Computed values

Q: What does r²SCAN give for tetragonal HfRu$_8$Si$_7$ in P4/mmm, tetragonal?
A: The V/N is 12.9 Å³/atom.